Simulation summary

- bare Al(111) surface, ordered monolayer of the thiol C6H5F9S (R-SH → RS* + ½ H2, R = 1H,1H,2H,2H-perfluorohexyl), molecular coverage 2.9 nm⁻², 1 per periodic cell: BEEF-vdW on rev-vdW-DF2 geometries (remark: not checked against measurements) substrate workfunction (WF) before SAM deposition 4.26 eV
- bare RuO2(110), ordered monolayer of the alcohol C8H18O (R-OH → RO* + H*, R = octyl, H* on a surface anion), 2.55 molecules per nm², 1 per cell: r2SCAN+rVV10 on rev-vdW-DF2 geometries (remark: not checked against measurements; r2SCAN+rVV10's magnetism here may be an artefact) substrate workfunction (WF) before SAM deposition 5.60 eV
- bare Au(111) surface, ordered monolayer of the alkyne C14H26 (R-C≡CH → RCC* + ½ H2, R = dodecyl), molecular coverage 5.49 nm⁻², 2 per periodic cell: optB88-vdW on rev-vdW-DF2 geometries (remark: not checked against measurements; noisy by about 0.05 eV; without the herringbone reconstruction) substrate workfunction (WF) before SAM deposition 5.49 eV